Computed values

With DFT-r2SCAN, we obtain for Ag2V3TeS6 [Amm2] a mean interband ε2 from 800 to 2500 nm of 6.6.
Calculations on Rb$_3$MgPa$_3$S$_8$ [R$\bar{3}$m] with r²SCAN+rVV10 yield a sizes of spin moments (with spin-orbit coupling, Pa) of 0.94 μB and a net spin moment (with spin-orbit coupling) of 3.80 μB per formula unit.